Simulation summary

Calculations on Nb₅MoN₃ (space group No. 8) with r2SCAN yield a shear modulus μ of 132.2 GPa and a Young's modulus (Y) of 342 GPa.
Calculations on GdNbIr₂Sb₂ (space group No. 122) with r2SCAN yield a shear modulus μ of 67 GPa and a Young's modulus (Y) of 174 GPa.
Calculations on Ta2Ni3Si (space group P63/mmc) with r2SCAN yield a shear modulus μ of 129.8 GPa and a Young's modulus (Y) of 330 GPa.
Calculations on NaOCN (space group No. 62) with PBE yield a shear modulus μ of 4 GPa and a Young's modulus (Y) of 10 GPa.
With r2SCAN, we obtain for Zr₃Cd (space group No. 139) a shear modulus μ of 44 GPa and a Young's modulus (Y) of 115 GPa.
Calculations on TiFeB (space group No. 189) with PBE yield a shear modulus μ of 178 GPa and a Young's modulus (Y) of 429 GPa.
Calculations on GdGa₄ (space group No. 74) with r2SCAN yield a shear modulus μ of 40 GPa and a Young's modulus (Y) of 102 GPa.
With PBE, we obtain for Be₃B₂O₃N₂ (space group No. 31) a shear modulus μ of 217 GPa and a Young's modulus (Y) of 510 GPa.
With r2SCAN, we obtain for Pt₂HfGa (space group No. 194) a shear modulus μ of 74.1 GPa and a Young's modulus (Y) of 198 GPa.
Calculations on Li₂YbO₂ (space group No. 164) with r2SCAN yield a shear modulus μ of 77.1 GPa and a Young's modulus (Y) of 185 GPa.
With r2SCAN, we obtain for TaFeP (space group No. 216) a shear modulus μ of 119.1 GPa and a Young's modulus (Y) of 306 GPa.
With PBE, we obtain for sederholmite (NiSe) a shear modulus μ of 23 GPa and a Young's modulus (Y) of 65 GPa.